DFT results

crystal & space group & case & method & surface energy γ [J/m²] \\
\hline
monoclinic HfZrO (10-2) & P2_1/c, monoclinic & - & r²SCAN & 1.91 \\
tetragonal ScNi2Si2 (112) & I4/mmm, tetragonal & treated as non-magnetic & r²SCAN & 1.87 \\
tetragonal BaAu4Al4 (112) & I4/m, tetragonal & - & r²SCAN & 1.04 \\
Fe3Ir & P4/mmm & (110) surface & r²SCAN & 2.76 \\
Na3AlAs2 & Ibam & (141) surface & r²SCAN & 0.47 \\
MgGeAs2 & I-42d & (001) surface & r²SCAN+rVV10 & 0.93 \\
monoclinic Sc4Pd2In5 (30-1) & P2/m, monoclinic & - & r²SCAN & 1.21 \\
tetragonal CaAc2Ge2 (210) & P4/mbm, tetragonal & - & r²SCAN+rVV10 & 1.18 \\